Computed values

[r2SCAN] TiRuIrSn in I-4m2: lattice parameter a = 4.230 Å, lattice constant c = 6.962 Å
[r2SCAN] CoV, thin (110)-oriented layer, thickness ≈ 10 Å: electronic DOS in a window of about ±0.2 eV centered on the Fermi energy = 0.907 states/eV per atom, spin polarisation in the vicinity of the Fermi level = 55.93 %, largest local spin magnetic moment μ_spin = 1.470 Bohr magnetons
[PBEsol] TaNbCN in P3m1: electronic DOS in a window of about ±0.4 eV centered on the Fermi energy = 0.505 states/eV per atom
[LDA] Ba2Mg6Si2Ge in Amm2 (remark: doubtful: it includes the strain energy of another functional's geometry): mixing energy relative to Ba2Mg6Ge3 and Ba2Mg6Si3 in the P-62m structure = 0.003 meV atom⁻¹
[r2SCAN] Cs2MoF6 in P-3m1, K dopant on a Cs site (K_{Cs}), 1-in-6 replacement (remark: doubtful: the cells may differ in a second way, such as a distortion that only some of them made, so their differences needn't come from the stated change): substitutional energy = 0.19 eV
[PET-OMAD-S (machine-learned potential)] TiAg2Al9 in P4/mmm, neutral Al vacancy defect (Vac_{Al}) (site 1 of 4), supercell size: 48 atoms, reference: pure elements: formation energy E_f = 0.93 eV
[PBEsol+DMFT] FeCoNi3 in I4mm: largest persistent d-electron local moment in the paramagnet = 2.150 Bohr magnetons, maximum instantaneous local moment of a d shell = 2.575 Bohr magnetons
[MS-B86bl] Pd4Al (001) in P2_13, 6.6 Å slab (remark: doubtful: it includes the strain energy of another functional's geometry): E_surf = 1.65 J/m^2
[HISS] TaNb9 in P4/mmm, (101) surface, 6.4 Å film: workfunction = 3.53 eV
[OFR2] HfTiZr4N2 in C2/m (remark: doubtful: it includes the strain energy of another functional's geometry): mixing energy relative to HfZr2N and TiZr2N in the Immm structure = 8.821 meV atom⁻¹
[r2SCAN] Zr5C3N2 in C2/m, Nb dopant on a Zr site (Nb_{Zr}) (site 3 of 3), 1-in-15 replacement: lattice parameter a = 5.695 Å, b = 3.288 Å, lattice constant c = 13.56 Å, average of the 6 shortest interatomic distances from the doping site = 2.284 Å, lattice volume change on a per-atom basis = -0.906 %
[r2SCAN] Sn3Si3N8 in Imm2: transverse wave speed c_T in a polycrystalline solid = 4.402 km s⁻¹, Debye temperature derived from elastic moduli = 662.9 K
[r2SCAN+D3(BJ)] BiBO3 (001) in P2_1/c, 7.9 Å slab: E_surf = 0.66 J/m^2
[HSE06] CaCu2GeS4 in I-42m, Cl dopant on a S site (Cl_{S}), 1-in-16 replacement (remark: doubtful: it includes the strain energy of another functional's geometry): substitutional energy = 0.69 eV
[PBEsol] LaPdAgSn2 in P4/nmm: electronic DOS in a window of about ±0.4 eV centered on the Fermi energy = 0.429 states/eV per atom
[LDA] Ga4Se3S in C2/m: hole effective mass (harmonic mean over directions) = 0.257 m0
[PBEsol] NbMo5Ir2 in P-4m2: electronic DOS in a window of about ±0.4 eV centered on the Fermi energy = 1.063 states/eV per atom
[MACE-MPA-0 (machine-learned potential)] Cu2BiO4 in C2/c, Se dopant on a Bi site (Se_{Bi}), 1-in-4 replacement: substitutional energy = 2.62 eV
[r2SCAN+SOC] Y3Zn2Ga4 in C2/m, Ta dopant on an Y site (Ta_{Y}) (site 2 of 2), 1-in-9 replacement: substitutional energy = 2.41 eV
[PBEsol] Fe6B2Si in Immm, Os substituting for Fe (10-fold site), 1 in 24 (remark: doubtful: the cells may be in different spin or electronic states, so their differences needn't come from the stated change): electronic DOS in a window of about ±0.4 eV centered on the Fermi energy = 0.985 states/eV per atom, spin polarisation in the vicinity of the Fermi level = -10.62 %, net spin magnetic moment per cell = 28.73 Bohr magnetons, largest local spin magnetic moment μ_spin = 1.827 Bohr magnetons
[rVV10] PdV2Te6 in C2/m, ultrathin sheet, 1-layer slab: ΔH_f = -0.12 eV per atom
[HSE06] rock-salt InP in Fm-3m, Ag dopant on an In site (Ag_{In}), 3.7% Ag substitution (remark: doubtful): electronic DOS in a window of about ±0.4 eV centered on the Fermi energy = 0.330 states/eV per atom
[r2SCAN+rVV10] Cr2Mn in P-3m1, (10-11) surface, 9.9 Å film: E_surf = 4.08 J/m^2
[HSE06] Nb5Si4 in P6_3/mcm, Pb dopant on a Si site (Pb_{Si}) (8-fold site), 1-in-16 replacement: electronic DOS in a window of about ±0.4 eV centered on the Fermi energy = 0.455 states/eV per atom